At the DFT-HSE06 level, MgZnSe2 (space group Cmmm) shows an electron effective mass of 0.18 electron masses. At the GLLB-SC level, SrPtH4 (space group Immm) shows an electron effective mass of 0.34 electron masses. According to SOGGA11, Sr2CuAsO (space group P21/m) has an electron effective mass of 0.20 electron masses. At the GAM level, Ca2SCl2 (space group P-3m1) shows an electron effective mass of 0.76 electron masses. At the DFT (LDA) level, CdSnWO6 (space group P42nm) shows an electron effective mass of 0.73 electron masses. According to rev-vdW-DF2, YSiO (space group R-3m) has an electron effective mass of 0.69 electron masses. At the DFT-PBEsol level, Ga2S5 (space group I4/m) shows an electron effective mass of 0.26 electron masses. According to PBEsol+D3(BJ), KRbAl2As2O (space group P-1) has an electron effective mass of 0.21 electron masses. At the HISS+SOC level, Pb2SnSeTe2 (space group P3m1) (remark: doubtful: the gap is so narrow that the bands may be inverted) shows an electron effective mass of 0.04 electron masses. According to DFT-PBEsol, Al2Te5 (space group I4/m) has an electron effective mass of 0.50 electron masses. At the DFT-r2SCAN level, Ca4PBr5 (space group C2/m) shows an electron effective mass of 0.55 electron masses. At the DFT-HSE06 level, Sr5Ca3Ni2S12 (space group R32) shows an electron effective mass of 0.48 electron masses. At the DFT-PBEsol level, Na4C4PN3 (space group Fmm2) shows an electron effective mass of 1.56 electron masses. According to rev-vdW-DF2, a two-dimensional crystal of Mo3S2Se3Te (space group Cm) (thickness 1 layer) has an electron effective mass of 0.55 electron masses. At the rev-vdW-DF2 level, a two-dimensional crystal of MoReS4 (space group Pm) (thickness 1 layer) shows an electron effective mass of 1.19 electron masses. According to DFT-r2SCAN, AgGaSO (space group I212121) has an electron effective mass of 0.19 electron masses. According to MS-PBEl, TiIrZnGa (space group F-43m) has an electron effective mass of 1.65 electron masses. At the HISS level, a two-dimensional crystal of CrS2 (space group R3m) (number of layers: 3) shows an electron effective mass of 0.50 electron masses. At the HLE17 level, MgCd3Te3Se (space group R3m) shows an electron effective mass of 0.16 electron masses. According to DFT-PBEsol, BeZnCuGaS4 (space group I-4) has an electron effective mass of 0.22 electron masses. According to HSEsol, HfSn2S3Se3 (space group R3) has an electron effective mass of 0.46 electron masses. At the DFT-HSE06 level, CsAsH2 (space group Cm) shows an electron effective mass of 0.46 electron masses. At the DFT-r2SCAN level, SiC3N4 (space group Pm) (remark: doubtful) shows an electron effective mass of 0.72 electron masses. At the GLLB-SC level, Ga6P5As (space group P31m) shows an electron effective mass of 0.18 electron masses. According to DFT-PBEsol, Sr2CaGa2P4 (space group P1) has an electron effective mass of 0.39 electron masses. According to DFT (LDA), ZrSOI2 (space group P-1) has an electron effective mass of 2.07 electron masses. According to DFT-PBEsol, Zn2CdIn3P3Se3 (space group Cm) has an electron effective mass of 0.06 electron masses. According to r²SCAN+rVV10, Bi2SSe2 (space group R3m) has an electron effective mass of 0.19 electron masses. According to rVV10, a two-dimensional crystal of RhBr3 (space group C2/m) (number of layers: 3) has an electron effective mass of 1.99 electron masses. According to r²SCAN+D3(BJ), In3GaAl2N6 (space group C2) has an electron effective mass of 0.16 electron masses. At the DFT (LDA) level, WMoSTe3 (space group P21/m) (remark: doubtful) shows an electron effective mass of 0.61 electron masses. At the MS-B86bl level, Si8P7N (space group Cm) shows an electron effective mass of 0.63 electron masses.